Within PBE+D3, SbPF10 in P-1 (on the lattice of BiPF10) is found to have a mean electron mass of 1.50 m_e.